Simulation summary

non-crystalline In-Zn oxide of metal composition In:Zn = 1:2, O atom (neighbours Zn at 1.92 Å (which has 4 O), Zn at 1.95 Å (4 O), In at 2.09 Å (6 O); 3.96 Å from the defect) at an O vacancy (charge 0; the missing O was bonded to 2 In and 2 Zn; nearest metals In at 1.5 Å, Zn at 1.9 Å, In at 2.6 Å, Zn at 3.0 Å and Zn at 3.0 Å); LAK ΔSCF on r2SCAN geometries (remark: not checked against measurements; a learned potential made the glass); core-electron binding energy shift ΔCEBE of O 1s from the O mean in the defect-free film -0.68 eV
an adlayer of N(CH3)2 on Mo(111), 1.2 nm² cell; r2SCAN+rVV10//rev-vdW-DF2 (remark: a forced packing, past saturation); mean formation energy per adsorbate at 6.7 per nm², referenced to CH₄(g), NH₃(g) and H₂(g) 1.52 eV; mean formation energy per adsorbate at 7.5 per nm², referenced to CH₄(g), NH₃(g) and H₂(g) 2.05 eV
gaseous Hf(NMe2)(OEt), name: (dimethylamido)(ethoxo)hafnium; ωB97M-V//ωB97X-D3(BJ); energy change of the cation on relaxation from the neutral geometry -0.33 eV
gas-phase negative ion formation via e⁻ + SO₂F₂ → SOF₂ + O⁻; r2SCAN-D4//ωB97X-D3(BJ) (remark: not checked against measurements); thermochemical threshold at 0 K 2.81 eV
reaction Rh(EtCp)(chd)* + H* → Rh(chd)* + EtCpH* on Rh(111), EtCpH: 1-ethylcyclopentadiene, chd: 1,3-cyclohexadiene; RPBE//rev-vdW-DF2 (remark: this method puts whole depositions too far uphill); ΔE_rxn (species adsorbed separately) -1.10 eV
amorphous InGaZnO₄ cooled from the melt at 3 K/ps, In atom (bonded to 6 O at 2.06 to 2.24 Å), defect-free, quenched sample 1; LAK on r2SCAN geometries (remark: such values missed their lab check, which had only other elements; a learned potential made the glass); indium-115 quadrupolar coupling C_Q -189 MHz
hydroxylated monoclinic ZrO₂(1̄11) facet bearing 4.5 bridging OH groups per square nanometer, reaction O-[C5H13O2Si]* + MoO2Cl2 → O-MoOCl2(O[C5H13O2Si])* at a full inhibitor layer of trimethoxy(propyl)silane (bound by Si(nPr)(OMe)3 + H* → SiC5H13O2* + CH4O; 2.3 per nm²), 1.33 nm² cell; HSE06-D3(BJ)//r2SCAN+rVV10 (remark: not checked against measurements; other bonds change too); energy of the adsorbed products relative to the separated reactants -0.52 eV
the gas-phase dissociation SiF(OH)2⁺ → Si(OH)2⁺ + F; ωB97M-V//ωB97X-D3(BJ) (remark: not checked against measurements); ΔE of dissociation at 0 K 6.17 eV
amorphous In-Ga-Zn-O (In:Ga:Zn = 1:1:4), O atom (neighbours Ga at 1.86 Å (which has 4 O), Zn at 1.93 Å (4 O), In at 2.28 Å (5 O), In at 2.63 Å (4 O); 2.73 Å from the defect) at an O vacancy (charge 0; the missing O was bonded to 2 In and 2 Zn; nearest metals In at 1.8 Å, In at 2.2 Å, Zn at 2.4 Å, Zn at 3.0 Å and Zn at 3.4 Å); r²SCAN (remark: such values missed their lab check; a learned potential made the glass; it may ionize in a larger cell); ¹⁷O QCC (C_Q) 3.72 MHz; asymmetry parameter η of the electric field gradient tensor 0.77
anti-aligned CdBr₂-on-InSe bilayer in the AbbA CbA registry, sites lettered from the bottom, anions in capitals, strained to a common lattice; rev-vdW-DF2 (remark: not checked against measurements); theoretical band gap Eg 1.41 eV
h-boron nitride (space group P6₃/mmc), Be(B); DD-RSH-CAM (remark: a lower state may be missing; a further charge may be stable; this method missed its lab check); highest stable defect charge state 1 e; lower limit of the stable charge states -1 e
NiSi (space group Pnma), jump of one host Si atom into a neighboring Si vacancy, 2.64 Å jump with fractional vector -0.36, -0.5, -0.17; RPBE + a wind-force scattering model (remark: the same calculation in r2SCAN missed its lab check; its sign is often wrong in transition metals); electron-wind coefficient K = Z*_wind ρ for current along the jump (negative for a push along the electron flow) -76 μΩ cm
an isolated pair of neutral Ag and La atoms, lowest electronic state found, the interaction energy over the bare nuclei's repulsion; scalar-relativistic r2SCAN (remark: not checked against measurements; r2SCAN's free La atom has a configuration that isn't the lowest in CCSD(T)); screening function at r = 1.1 Å 0.00483; screening function at r = 1.2 Å 0.00333; screening function at r = 1.3 Å 0.00231; screening function at r = 1.4 Å 0.00161; screening function at r = 1.5 Å 0.00112; screening function at r = 1.6 Å 0.000767
C (space group Fd-3m), Br on C's site, with the pure elements as reservoirs; HSE (remark: not checked against measurements); defect formation energy at the valence band maximum (q = -1) 22.87 eV
PtSi(011) slab with one Zn atom substituted at the Pt site 4.0 Å below its Si-terminated surface, axes b < a < c; BEEF-vdW on rescaled rev-vdW-DF2 geometries (remark: the same calculation in rev-vdW-DF2 missed its lab check on pure metals); Zn_Pt defect formation energy with chemical potentials from solid Zn and solid Pt 2.04 eV
Si–Si bond breaking by F⁻ attack on Si(SiH₃)₂(OH)-SiH₃ in water (cluster model for Si), 4 further explicit waters, etchant at 1 mol/L, associative path; r2SCAN-D4/SMD//B3LYP-D4 (remark: this method missed its lab check; the change with temperature is unreliable); log10 of the per-bond transition state theory rate in s⁻¹ at 80 °C in 1 M etchant 1.4
ring opening of adsorbed cyclo[CCCH₂CH₂CHCCH₂CH] to CCH₂CH₂CHCCH₂CHC* on Ir(211); rev-vdW-DF2; r‡(C–C), breaking bond 1.93 Å; ν_imag of the transition state (magnitude, slab frozen) 526 cm^-1; q_Bader(ads) at the TS -0.59 e; E_ZPE(TS) − E_ZPE(IS) -0.06 eV
3C-SiC (space group F-43m), vacancy of C next to a vacancy of C, 3C polytype, charge +1, spin 1/2, about Cs symmetry, nucleus: Si with 3 C at 1.87 to 1.91 Å and 1 Si at 2.63 Å, with the most spin, mean of 2 alike; HSE; site spin magnetisation (Voronoi-cell integration) 0.229 electrons; integrated s spin density inside the atomic PAW sphere 0.025 electrons; net p-electron spin within the atom's projector augmented-wave sphere 0.087 electrons; integrated d spin density inside the atomic PAW sphere 0.007 electrons
gas-phase reaction SiMe3(OH) → SiMe2(OH) + Me; a collision-limit estimate on ωB97M(2)//PBE0-D3(BJ) (remark: not checked against measurements); log10 of an upper bound on the high-pressure rate constant in s⁻¹ at 200 °C -25.0; log10 of an upper bound on the high-pressure rate constant in s⁻¹ at 300 °C -17.4; log10 of an upper bound on the high-pressure rate constant in s⁻¹ at 400 °C -12.0
an O vacancy in a stack of monoclinic ZrO2(010) between TiN(001) electrodes, 4.6 Å from the electrode's outer plane at interface 1, in the monoclinic ZrO2, at a site bonded to 3 Zr, 9.2×10¹³ per cm²; LAK (remark: one site in one model; includes another atom's leaving its site); number of electrons the electrode gains from the defect, from Bader analysis 0.45
HfO2/SiO2 on Si(001) (model 2), mean line of the regular O atoms inside the amorphous SiO2 on the channel's upper face in a stack; r2SCAN ΔSCF on HSE06 geometries (remark: one small model of the interface); E_VBM(Si) − ECL(O 1s), calibrated to one experimental line 532.54 eV
amorphous In-Ga-Zn-O (In:Ga:Zn = 10:1:1), O atom (neighbours Ga at 1.90 Å (which has 5 O), Zn at 2.07 Å (5 O), In at 2.20 Å (6 O), In at 2.27 Å (7 O)), defect-free, quenched sample 3, 1 eV broadening, energy scale calibrated to ZnO's measured peak; LAK with a full core hole on r2SCAN geometries (remark: such values missed their lab check; a learned potential made the glass); O K-edge absorption onset at a cross section of 0.25 Mb 531.84 eV; center of gravity of the O K-edge absorption from 528 to 548 eV 538.75 eV; E_peak (O K-edge XAS, peak 1 of 3) 533.4 eV; O K-edge photoabsorption peak location (no. 2 of 3) 535.3 eV; O K-edge XANES peak position (peak 3 of 3) 540.8 eV
Hf(MeCp)2Me(OMe) adsorbed on W(110), with half a layer of O in threefold hollows (2×1), coverage 0.59 per nm², intact; vdW-DF2 (remark: at best metastable, as a reacted form is lower in r2SCAN+rVV10); closest bonding distance of adsorbate C to surface W 2.42 Å
borosilicate glass Si-O scission by H₃PO₄ (aqueous, cluster model Si(OH)₃-OB(OH)₂), 3 further explicit waters, etchant at 1 mol/L, associative path; ωB97M-V/SMD//B3LYP-D4 (remark: this method missed its lab check); electronic energy ΔE of the prereaction complex referenced to the free reactants -60.7 kJ/mol; electronic energy of TS1 (Si–O bond formation) relative to the isolated reactants -23.5 kJ/mol; electronic energy ΔE of the addition intermediate referenced to the free reactants -30.9 kJ/mol; electronic energy of TS2 (Si-O bond cleavage and H transfer) relative to the separated reactants -7.3 kJ/mol; product complex (PC) electronic energy relative to infinitely separated reactants -59.5 kJ/mol